The S PKA in moly disulfide (2H polytype, bonded to 3 Mo, 150-atom cell at 0 K, at r2SCAN+rVV10's lattice, kicked along [-1 0.24 0.76 0.03], 38° from pointing at a bonded neighbour, on a line that passes 0.9 Å from the S atom 3.0 Å ahead, one trajectory after a recoil of 18.8 eV) was studied in HSE06 on r2SCAN geometries (remark: not checked against measurements), where its stored energy E_stored of the displacement damage after structural relaxation equals 6.06 eV.
Within r2SCAN molecular dynamics, the Sb PKA in gallium(III) antimonide [#216] (bonded to 4 Ga, 144-atom cell at 0 K, kicked about 3° off [111], 68° from pointing at a bonded neighbour, on a line that passes 2.3 Å from the Ga atom 4.5 Å ahead) (remark: not checked against measurements) is found to have a stored energy of the relaxed damage for a recoil energy of 11.9 eV of 3.03 eV, a stored energy of the relaxed damage for a recoil energy of 13.1 eV of 1.40 eV and a stored energy of the relaxed damage for a recoil energy of 14.3 eV of 5.34 eV.
Within r²SCAN, a recoiling O atom in InGaZnO4 (layered, Ga/Zn-ordered structure, axes b < a < c, bonded to 1 Ga and 3 In, 182-atom cell at 0 K, kicked about 3° off [-100], 28° from pointing at a bonded neighbour, on a line that passes 1.1 Å from the In atom 2.0 Å ahead, one trajectory after a recoil of 22.6 eV) (remark: not checked against measurements; may depend on the k-points and the cell's size) is found to have a stored energy E_stored of the displacement damage after structural relaxation of 5.72 eV.
A recoiling O atom in SiO2 (α-quartz structure, bonded to 2 Si, 180-atom cell at 0 K, kicked about 3° off [10-10], 28° from pointing at a bonded neighbour, on a line that passes 0.8 Å from the Si atom 1.4 Å ahead) was studied in r2SCAN molecular dynamics (remark: not checked against measurements), where its stored energy of the relaxed damage for a recoil energy of 35.7 eV equals 5.16 eV, its stored energy of the relaxed damage for a recoil energy of 39.1 eV equals 8.88 eV and its stored energy of the relaxed damage for a recoil energy of 42.8 eV equals 9.05 eV.